Zr8N7 (C2/m) by r²SCAN+rVV10 → enthalpy of formation -1.91 eV/atom